When the gas-phase ligand exchange WO2Cl2 + SiH2Cl2 → WH(O)2Cl + SiHCl3 is calculated with ωB97X-D3(BJ), the W-H distance (new bond in the first product) is 1.72 Å, the W-H Mayer bond order (new bond in the first product) is 0.97, the Hirshfeld charge on the W in the first product is 0.77 e, the Si-Cl distance (new bond in the second product) is 2.03 Å, the Si-Cl Mayer bond order (new bond in the second product) is 1.22 and the Hirshfeld charge on the Si in the second product is 0.35 e.